Calculated properties

As measured, Na on Si has a Schottky barrier for electrons of 0.43 eV (300 K, n-type). Na on Si(001) was studied in r2SCAN with HSE06 band edges (remark: this method failed a lab check: a barrier's change between two contacts on one III–V crystal; this method failed a lab check: a barrier's change between two nitrides or other such compounds on Si or Ge), where its n-SBH equals 0.744 eV and its p-SBH equals 0.375 eV.

FeZr on amorphous HfO2 was studied in r2SCAN with HSE06 band edges (remark: a learned potential made the glass; doubtful), where its p-SBH equals 4.31 eV.